{"compound": "Ga₄Al₃Sb₇", "space_group": "P1, #1", "system": "zinc incorporated on the aluminum sublattice (site 1 of 2), 1 in 6", "method": "optB88-vdW", "remark": "doubtful: it includes the strain energy of another functional's geometry", "energy of substitution [eV]": 0.51}